Calculated properties

[HISS] LaCu₂O₄ (I4₁/a): average volume per atom = 11.9 Å3/atom
[revTPSS] PdPtSi2 (P4mm), -1% uniaxial strain along [100]: density of states N(E) averaged over approximately EF ± 0.2 eV = 0.207 states/eV per atom, mean Fermi velocity ⟨vF⟩ = 6.930 10⁵ m/s
[r²SCAN] MgZn₃O₄ (Pmc2₁): reciprocal of the direction-averaged inverse hole effective mass = 0.877 m_0
[LDA] InCuSc₂O₄ (P6̄m2): heat of formation = -2.70 eV atom⁻¹
[HSE06] CdHg₄Se₃STe (C222₁), +2% equibiaxial strain in (010): strain energy = 3.266 meV/atom, direction-averaged in-plane stress σip (positive for tension) = 0.898 GPa
[HSE06] MoTlOF₂ (P4/mmm), chemically ordered, P4/mmm: calculated energy gap = 0.00 eV
[r²SCAN] Y₂Cu₂In (P4/mbm), +0.8% uniaxial strain parallel to [110]: average volume per atom = 21.2 Å3/atom
[PBEsol] CrCu₅As (P4/mmm) (remark: not the ground state): average volume per atom = 13.4 Å3/atom
[HSE06] PbNb₆S₁₆ (Amm2), 1 GPa: density of states N(E) averaged over approximately EF ± 0.4 eV = 0.163 states/eV per atom
[HSE06+D3(BJ)] C₁₂H₈N₂Te₄ (P1̄), +2% equibiaxial strain in (001): calculated energy gap = 0.00 eV
[HSE06] stannite copper zinc germanium selenide (I4̄2m): calculated energy gap = 0.88 eV; vs experiment: Cu2ZnGeSe4 (tetragonal): band gap = 1.63 eV
[rVV10] Co₂Ga₂Se₅ (P3̄m1) (remark: doubtful): density of states N(E) averaged over approximately EF ± 0.2 eV = 0.277 states/eV per atom
[rev-vdW-DF2] ZrTiTe4 (P2/m), -1.2% biaxial strain in the (100) plane: strain energy = 2.303 meV/atom, direction-averaged in-plane stress σip (positive for tension) = -1.056 GPa
[MACE-MPA-0 (machine-learned potential)] Rb2KCu3Bi2 (R-3m) (remark: without LO-TO splitting): ω_max(Γ) = 197 cm⁻¹
[LDA] Mn₈Sn (I4/mmm): density of states N(E) averaged over approximately EF ± 0.2 eV = 1.174 states/eV per atom
[r²SCAN] In2B4PSb5 (Cm): average volume per atom = 21.8 Å3/atom